Simulation summary

Within RPA@r2SCAN, NbWMo (#156) (under an applied pressure of 16 GPa) is found to have a H − H(C2/m) of -10.34 meV/atom.